## Na3CaYSe4 (P-43m)
r²SCAN results
electron effective mass: 0.54 m_e